Simulation summary

DFT-r2SCAN gives the Pd3 Si1 Y4(011) surface (Pmm2) (Y termination above Pd and Pd and, on the other side, Y termination above Pd and Si) an avg. surface energy γ_s of 1.48 J/m² and a tensile surface stress averaged over both faces and all in-plane directions of 1.0 N/m.
DFT-r2SCAN gives the thiospinel CuIr₂S₄(100) surface (Fd-3m) (Cu termination above 2 S and, on the other side, 2 S termination above 2 Ir) an avg. surface energy γ_s of 0.92 J/m² and a tensile surface stress averaged over both faces and all in-plane directions of -0.8 N/m.
DFT-r2SCAN predicts that the Al3 Au1 La1(001) surface (I4mm) (La termination above Al and, on the other side, Au termination above 2 Al) has an avg. surface energy γ_s of 1.47 J/m² and a tensile surface stress averaged over both faces and all in-plane directions of 0.2 N/m.
r²SCAN+rVV10 predicts that the Se6 Te1 Ti2(10-1) surface (C2/m) (Se termination above Se, Ti, Se and Ti and, on the other side, Se termination above Se, Te and Se) has an avg. surface energy γ_s of 0.31 J/m² and a tensile surface stress averaged over both faces and all in-plane directions of 0.1 N/m.
DFT-r2SCAN predicts that the Ag1 Ca1 Y1 Zn1(100) surface (P4mm) (AgZn termination above CaY and, on the other side, CaY termination above AgZn) has an avg. surface energy γ_s of 1.09 J/m² and a tensile surface stress averaged over both faces and all in-plane directions of 0.5 N/m.
DFT-r2SCAN gives the (100) surface of Ni2GeSi (P21/m) (ending in Ge over Ni and, on the other side, ending in Si over 2 Ni) an avg. surface energy γ_s of 2.13 J/m² and a tensile surface stress averaged over both faces and all in-plane directions of 2.2 N/m.
DFT-r2SCAN predicts that the ordered Hf₀.₅Ti₀.₅O₂(001) surface (I-4m2) (O termination above Hf and, on the other side, O termination above Ti) has an avg. surface energy γ_s of 1.24 J/m², a filled surface-state position with respect to the VB maximum of 0.31 eV and a tensile surface stress averaged over both faces and all in-plane directions of 2.7 N/m.
DFT-r2SCAN gives the B2 Fe4 Mn1 Si1(101) surface (I4/mcm) (Fe termination above Si and, on the other side, B termination above Fe) an avg. surface energy γ_s of 2.55 J/m² and a tensile surface stress averaged over both faces and all in-plane directions of 2.1 N/m.
DFT-r2SCAN predicts that the Fe3 Pd2 Pt1(001) surface (Cmmm) (3 Fe termination above Pd₂Pt and, on the other side, Pd₂Pt termination above 3 Fe) has an avg. surface energy γ_s of 2.14 J/m² and a tensile surface stress averaged over both faces and all in-plane directions of 1.4 N/m.
DFT-r2SCAN predicts that the Co3 Fe1(100) surface (P4/mmm) (FeCo termination above 2 Co and, on the other side, 2 Co termination above FeCo) has an avg. surface energy γ_s of 2.66 J/m² and a tensile surface stress averaged over both faces and all in-plane directions of 0.7 N/m.
DFT-r2SCAN gives the (111) surface of NdFe4Sb12 (Im-3) (ending in half a plane of Fe over 3 Sb) an avg. surface energy γ_s of 0.87 J/m² and a tensile surface stress averaged over both faces and all in-plane directions of 0.4 N/m.
DFT-r2SCAN gives the In1 Sr3 Zn3(001) surface (Cmcm) (Sr termination above Zn and, on the other side, SrZn termination above Sr) an avg. surface energy γ_s of 0.60 J/m² and a tensile surface stress averaged over both faces and all in-plane directions of 0.4 N/m.